Calculated properties

Formula; Symmetry; Case; Functional; Remark; Result
amorphous In-Zn oxide (In:Zn = 1:3); -; "Zn atom (with a share of the trapped electrons; neighbours O at 2.00, 2.09 and 2.14 Å; nearest metal Zn at 2.47 Å; 1.85 Å from the defect) at an O vacancy holding one H (charge -1; as H on metal; the missing O was bonded to 1 In and 3 Zn; nearest metals Zn at 1.5 Å, Zn at 1.9 Å, In at 2.2 Å, Zn at 2.7 Å and Zn at 2.9 Å)"; LAK on r2SCAN geometries; "such values missed their lab check; a learned potential made the glass; it may ionize in a larger cell; metals trap two of the electrons, and in HSE06 such forms are almost never as stable as charge +1"; "quadrupole coupling C_Q of ⁶⁷Zn 43.3 MHz; field-gradient asymmetry η 0.21"
ordered Hf0.5Zr0.5O2; Pc; Mg atom occupying a Hf lattice site complexed with a W atom occupying a Hf lattice site, polar orthorhombic phase, Hf and Zr in alternate (001) planes, charge -2, spin 1, about C1 symmetry, nucleus: W with 7 O at 2.02 to 2.29 Å, part of the defect and with the most spin; DD-PBE0 on HSE06 geometries; "transition-metal guests' couplings missed their lab check; much of the isotropic part may be the PAW potential's error; the PAW potential made test molecules' isotropic parts too large; the orbital term is left out, and may be large; the isotropic part lacks core polarization"; isotropic ¹⁸³W hyperfine coupling a -197 MHz
Ge–Si bond cleavage in Ge(SiH3)2F-SiH3 (a cluster model of SiGe) by OH⁻ in aqueous solution; -; 1 M etchant, 3 more waters treated explicitly, associative channel; ωB97M-V/C-PCM//B3LYP-D4; "this method missed its lab check; the change with temperature is unreliable; ωB97M-V's barriers for Ge and SiGe are far above those from measured etch rates"; log10 of the Eyring rate per bond in s⁻¹ (80 °C, 1 mol/L of etchant) -2.0
beta-Ga2O3; C2/m; Be atom occupying a Ga lattice site complexed with an O vacancy defect, charge 0, spin 1/2, on the Ga site with 4 O at a mean 1.84 Å and the O site with 3 Ga at a mean 1.91 Å, about Cs symmetry, nucleus: Be with 3 O at 1.56 to 1.59 Å, part of the defect, 3.9 Å from the atom with the most spin; HSE06 hybrid DFT; this charge is never the stable one; "isotropic ⁹Be hyperfine coupling a -0.12 MHz; axial ⁹Be hyperfine coupling b (A∥ = a + 2b) -0.31 MHz; quadrupole coupling eQVzz/h of ⁹Be 2.10 MHz; field-gradient asymmetry η 0.03; net spin on the atom (in its Voronoi cell) 0.035 electrons; net p spin on the atom (in its PAW sphere) 0.001 electrons"